Computed values

r2SCAN gives a (10-10) slab of Ag2CrO2 (thickness of about 10 Å, with substitution of the outermost Ag by Cu) a magnetization M of 0.56 μB per atom.
r2SCAN predicts that a freestanding sheet of WMo2S6 has an electron affinity of 4.41 eV.
rVV10 gives Pb3CdSSe3 (space group Imm2) a frequency of the lowest Γ-point optical mode (negative values denote imaginary frequencies) of 25.79 cm-1.
r2SCAN predicts that neutral O_i in Na4TiO4 (space group P-1) (36-site supercell, all Δμ = 0 relative to the elemental phases) has a formation energy E_f of 0.21 eV.
LDA predicts that Zr_Hf in Hf2Ni3Cu4 (space group C2/m) (substitution level 1/8) has a N(E) within ~0.4 eV of E_F of 0.540 states/eV per atom.
HSE06 predicts that Hg substituting for Al in Ga5AlAs2Sb4 (space group Pm) (1 in 4) (remark: doubtful) has a substitution energy of 1.41 eV.
PBEsol predicts that Ca_La in KLaTi2O6 (space group Imm2) (substitution level 1/4) has a theoretical largest energy gap near the Fermi level of 2.058 eV and a theoretical HOMO-LUMO gap of 0.000 eV.
HSE03 gives Mn2TiS4 (space group C2/m) a theoretical bandgap energy of 0.00 eV.
r2SCAN gives In2Ga4PAs5 (space group Cm) a lattice constant a of 13.54 Å, a b lattice parameter of 4.080 Å and a unit-cell parameter c of 11.60 Å.
r2SCAN predicts that In2ZrTe3 (space group C2/m) has an E_f of -0.64 eV/atom.
GAM gives Pd5Ni (10-10) (space group R32) (t_film = 6.7 Å) a N(E) within ~0.2 eV of E_F of 1.529 states/eV per atom and a maximum site-projected spin moment of 1.066 μ_B.
r2SCAN predicts that a neutral Al-on-Hf antisite in HfAuAl (space group P31m) (27-atom cell) has a N(E) within ~0.4 eV of E_F of 0.318 states/eV per atom.
r2SCAN gives Ta5Rh4Pt (101) (space group P4/mmm) (t_film = 5.6 Å) a γ_surf of 2.76 J m⁻².
optPBE-vdW gives Si_V in V2AlC MAX phase (substitution level 1/16) a N(E) within ~0.4 eV of E_F of 0.584 states/eV per atom.
r2SCAN predicts that the (101) surface of Ba3Ni2O6 (space group I4/mmm) (3.8 Å film) has an E_vac − E_F of 4.05 eV.
PBEsol predicts that neutral V_Zr in ZrIrCuAl (space group F-43m) (calculated in a cell of 32 atoms) has a N(E) within ~0.4 eV of E_F of 0.617 states/eV per atom.
LDA gives neutral Zn_Rh (next to 4 Rh, 4 W and 4 Zn) in W2Rh3Zn (space group P4/mmm) (24-site supercell, all Δμ = 0 relative to the elemental phases) (remark: doubtful: it includes the strain energy of another functional's geometry) a formation energy E_f of 0.79 eV.
vdW-DF-C09 gives BaPb3O4 (space group Pm) a m_e* of 0.43 m₀.
HSE06 predicts that Nb_Zr in ZrNiCuSi2 (space group I-4m2) (substitution level 1/5) has a N(E) within ~0.4 eV of E_F of 0.218 states/eV per atom.
HSEsol gives Nb7Mo (space group P4/mmm) a N(E) within ~0.4 eV of E_F of 1.071 states/eV per atom.
HSE06+D3(BJ) predicts that ordered SnS1.75Te0.25 (space group Pm) has a N(E) within ~0.4 eV of E_F of 0.044 states/eV per atom.
N12 predicts that Cu2CrSnS4 (space group P-42m) has a N(E) within ~0.4 eV of E_F of 0.441 states/eV per atom, a spin polarization near E_F of 70.45 % and a maximum site-projected spin moment of 3.337 μ_B.
HSE06 gives a neutral Ge vacancy (site 3 of 4) in Ge7Si3 (space group I-4m2) (50-atom cell) (remark: doubtful) a theoretical largest energy gap near the Fermi level of 0.231 eV.
r²SCAN+D3(BJ)-ATM predicts that Lu substituting for Au (next to 10 Au and 2 Sn) in Au5Sn (space group R32) (1 in 20) has a N(E) within ~0.4 eV of E_F of 0.305 states/eV per atom.